Formula; System; Functional; Remark; Electrostatic potential difference (vacuum above minus vacuum below) [mV]; Vertical 2D polarization (up is positive) [pC/m]
3-layer WS2 slab in the AbA-CaC-AcA stacking configuration; bottom-up stacking notation, uppercase anions; HSE06-D3(BJ) on r2SCAN+rVV10 geometries; not checked against measurements; 48.7; 0.431